Computed values

Cl at the coincidence interface of Cu(111) with two sheets of 2H-MoS2, one solute atom per 1.04 nm², matched at 19:12 surface cells, rotated by 6.6°, MoS2 strained by -0.2% and -0.2% by r²SCAN+rVV10 (remark: not checked against measurements; an idealized interface, with no sites tried inside the MoS2; includes a transfer of charge that parted faces wouldn't have) → ΔE_seg (free surface) for a solute moving from a bulk Cu substitutional site onto the MoS2 fracture surface, negative if bound -1.11 eV
Co at the coherent interface of Cu(111) with two sheets of h-BN, one solute atom per 0.66 nm², matched at 1:1 surface cells, rotated by 0°, BN strained by 0.7% and 0.7% by r²SCAN+rVV10 (remark: not checked against measurements; an idealized interface, with no sites tried inside the BN) → ΔE_seg (free surface) for a solute moving from a bulk Cu substitutional site onto the Cu fracture surface, negative if bound 0.01 eV
Sc at the coincidence interface of Cu(111) with bcc Ta(110), one solute atom per 0.78 nm², matched at 14:10 surface cells, rotated by 10.2°, Ta strained by 3.1% and -2.7% by r²SCAN (remark: not checked against measurements; an idealized interface, with no sites tried inside the Ta; the conductor would break within itself first) → ΔE_seg (free surface) for a solute moving from a bulk Cu substitutional site onto the Cu fracture surface, negative if bound -0.51 eV